| Formula | Symmetry | System | Theory | Result |
|---|---|---|---|---|
| Fe2CoSn | F-43m | neutral Co-on-Sn antisite, 32-atom cell | PBEsol | electronic DOS in a window of about ±0.4 eV centered on the Fermi energy 0.764 states/eV per atom; spin polarization near the Fermi level -29.17 %; net spin magnetisation per cell 46.35 μ_B; maximum site-projected spin moment 2.797 μ_B |
| Ti₂MoSb | P4/mmm, no. 123 | - | PBEsol | electronic DOS in a window of about ±0.4 eV centered on the Fermi energy 0.715 states/eV per atom |